First-principles data

Formula; Space group; Theory; Result
monoclinic VO₂; P2₁/c; DFT-HSE06; net moment 0.33 μB per atom
Re₃PS₃; P1̄; DFT-r2SCAN; energy of formation -0.53 eV per atom